Calculated properties

Calculations on R-3m PtCoO2(0001) on R-3c Al2O3(0001) with r2SCAN+rVV10 yield a shortest interatomic distance across the interface of 2.34 Å and a potential step due to the interface dipole of 2.83 eV.